First-principles data

DFT (r2SCAN) gives Ra₂SrF₆ (Immm, no. 71) a number of electrons in occupied 2p states per F atom of 5.8 and a VBM-referenced center of mass of the occupied F 2p partial DOS of -0.80 eV. DFT (r2SCAN) gives V₃CrRu₄ (Pmmm, no. 47) an ε″ (interband, 0.5 eV) of 87, an ε″ (interband, 0.75 eV) of 59, an ε″ (interband, 1 eV) of 42, an ε″ (interband, 1.25 eV) of 38, an ε″ (interband, 1.5 eV) of 35 and an ε″ (interband, 2 eV) of 36. DFT (r2SCAN) predicts that NbMnRuGa (F-43m, no. 216) has a shear modulus of 61.0 GPa, a modulus of elasticity of 164 GPa, a Poisson coefficient of 0.35, a mass density of 8.93 g/cm^3, a bulk modulus B of 177 GPa and a universal elastic anisotropy (AU) of 2.9. DFT (r2SCAN) predicts that Hf₂Pd₂GaSb (I-42d, no. 122) has an electric field gradient Vzz at Hf of 6.95 ×10²¹ V/m², an EFG asymmetry parameter η at the Hf site of 0.93, an absolute value of the nuclear quadrupole coupling constant of hafnium of 566 MHz, a highest zero-field quadrupole resonance frequency of the Hf nuclei of 110 MHz, an electric field gradient Vzz at Ga of -1.22 ×10²¹ V/m² and an EFG asymmetry parameter η at the Ga site of 0.00. r2SCAN+U predicts that Fr2Cu3CoF12 (C2/m) has a shortest Co–F bond length of 1.84 Å, a shortest Cu–F bond length of 1.91 Å and a shortest Fr–F bond length of 3.07 Å. DFT (r2SCAN) gives LuIn₂Sn (P4/mmm, no. 123) an ε″ (interband, 3 eV) of 10 and an ε″ (interband, 5 eV) of 5.7. DFT (r2SCAN) gives A15 Mo₃Os a number of electrons in occupied 4d states per Mo atom of 5.2, a centroid of the occupied Mo 4d PDOS (EF = 0) of -3.09 eV, a number of electrons in occupied 5d states per Os atom of 6.8 and a centroid of the occupied Os 5d PDOS (EF = 0) of -3.51 eV. DFT (r2SCAN) gives Zr₄PdZn (P4/mmm, no. 123) (remark: metallic, and in good metals electrons carry most of the heat) an electronic thermal conductivity at 300 K from the Wiedemann–Franz law (PBEsol) of 20 W/mK, a Pugh's ratio B/G of 2.40, a longitudinal acoustic velocity of 4.93 km s⁻¹, a transverse acoustic velocity of 2.55 km s⁻¹, an average acoustic velocity of 2.85 km s⁻¹, a θD of 312 K and an amorphous limit of the lattice thermal conductivity of 0.75 W/mK. DFT (r2SCAN) predicts that Ta₂AlB (P6₃/mmc, no. 194) has an ε″ (interband, 3 eV) of 13 and an ε″ (interband, 5 eV) of 11. hybrid DFT (HSE06) gives Ca2CrO4Cl (Pbcm) a calculated lowest direct bandgap of 2.35 eV. DFT (r2SCAN) gives K4AgPu3O12 (Im-3m) a total magnetic moment per atom of 0.00 μ_B/atom. r2SCAN+rVV10 shifted to the HSE06 gap predicts that Ca5As8 (C2/m) has a refractive index at 589 nm in a direction 29° from the a axis of 4.19, a nb(589 nm) of 4.31 and a RI at 589 nm (11° from the c axis) of 4.78. DFT (r2SCAN) predicts that SrY2Zn3 (P4/mmm) has a CIELAB lightness of 76, an a* (CIELAB colour) of 1, a b* value of -1 and a C*ab of 2. DFT (r2SCAN) gives ScZrP₂ (P4/mmm, no. 123) (remark: metallic, and in good metals electrons carry most of the heat) an electronic thermal conductivity from the Wiedemann–Franz law at 300 K of 39 W/mK, a Pugh's ratio B/G of 1.53, a longitudinal acoustic velocity of 7.22 km s⁻¹, a transverse acoustic velocity of 4.26 km s⁻¹, an average acoustic velocity of 4.72 km s⁻¹, a θD of 531 K and an amorphous limit of the lattice thermal conductivity of 1.2 W/mK. DFT (r2SCAN) gives LaIr₂Si₂ (P4/nmm, no. 129) a CIELAB lightness of 75, an a* (CIELAB colour) of -2, a b* value of 7 and a C*ab of 7. DFT (r2SCAN) gives FePd₃As₂ (C2/m, no. 12) a number of electrons in occupied 4p states per As atom of 3.6 and a centroid of the occupied As 4p PDOS (EF = 0) of -4.66 eV.